DFT results

## tetragonal Ti2IrNiCu2Al2 (space group P-4m2, no. 115)
r²SCAN results
average DOS within approximately ±0.2 eV of the Fermi level: 0.610 states/eV per atom

## cubic La6Al2O (space group Fm-3m, no. 225), +1.5% [110] uniaxial strain, lateral dimensions fixed
r²SCAN results
average DOS within approximately ±0.2 eV of the Fermi level: 0.917 states/eV per atom
strain energy: 1.496 meV atom⁻¹
applied uniaxial stress (σ > 0 for tension): 1.096 GPa

## Y4Au3Li (space group P4/mmm)
vdW-DF-C09 results
average DOS within approximately ±0.2 eV of the Fermi level: 0.688 states/eV per atom

## InB3P2As2 (space group Amm2)
GGA-PBEsol results
average DOS within approximately ±0.2 eV of the Fermi level: 0.053 states/eV per atom
Hill-averaged shear modulus G_H: 56.05 GPa
isotropic Young's modulus in the Voigt–Reuss–Hill (VRH) scheme: 142.9 GPa
Voigt-Reuss-Hill Poisson ratio ν_VRH: 0.275
Vickers hardness H_V from an empirical formula: 8.464 GPa
polycrystalline P-wave velocity: 6.206 km s⁻¹

## HgGaSTe (space group P-3m1)
rVV10 results
average DOS within approximately ±0.2 eV of the Fermi level: 0.254 states/eV per atom

## rhombohedral SrPdCu2 (space group R-3m, no. 166), lattice fixed to that of SrAgCu2
HSE results
remark: doubtful
average DOS within approximately ±0.2 eV of the Fermi level: 0.303 states/eV per atom

## orthorhombic ScAgAlSn (space group Pmmm, no. 47), lattice fixed to that of ScAgGaSn
HSE results
average DOS within approximately ±0.2 eV of the Fermi level: 0.272 states/eV per atom
mean magnitude of the group velocity on the Fermi surface: 8.861 10⁵ m/s

## cubic Ir3In (space group Pm-3m, no. 221), lattice fixed to that of Pt3In
sX-LDA results
average DOS within approximately ±0.2 eV of the Fermi level: 0.655 states/eV per atom

## AuPt2Zn (space group I-4m2)
GGA-PBEsol results
average DOS within approximately ±0.2 eV of the Fermi level: 0.581 states/eV per atom
mean magnitude of the group velocity on the Fermi surface: 4.277 10⁵ m/s

## Ba4Au (space group Pm-3m)
DFT-LDA results
average DOS within approximately ±0.2 eV of the Fermi level: 0.890 states/eV per atom

## tetragonal ScAu2Sn (space group I4/mmm, no. 139)
HSE results
average DOS within approximately ±0.2 eV of the Fermi level: 0.296 states/eV per atom
mean magnitude of the group velocity on the Fermi surface: 10.26 10⁵ m/s

## trigonal SrLaAl2Si2 (space group P-3m1, no. 164)
GGA-PBEsol results
average DOS within approximately ±0.2 eV of the Fermi level: 0.415 states/eV per atom
Hill-averaged shear modulus G_H: 50.24 GPa
isotropic Young's modulus in the Voigt–Reuss–Hill (VRH) scheme: 120.5 GPa
elastic tensor component C11: 161.2 GPa
elastic tensor component C12: 50.38 GPa
elastic tensor component C13: 33.46 GPa

## cubic TiNbCr4 (space group F-43m, no. 216)
DFT-LDA results
average DOS within approximately ±0.2 eV of the Fermi level: 0.680 states/eV per atom

## orthorhombic TiRuW2N4 (space group Pmm2, no. 25)
HSE results
average DOS within approximately ±0.2 eV of the Fermi level: 0.316 states/eV per atom

## TiNb2Mn3 (space group P4/mmm), +0.5% uniaxial strain along [100]
r2SCAN-L results
average DOS within approximately ±0.2 eV of the Fermi level: 0.586 states/eV per atom
DOS spin polarization near E_F: -39.35 %
maximum local spin moment: 0.351 Bohr magnetons

## InGa3PSb3 (space group P3m1)
MS-B86bl results
average DOS within approximately ±0.2 eV of the Fermi level: 0.070 states/eV per atom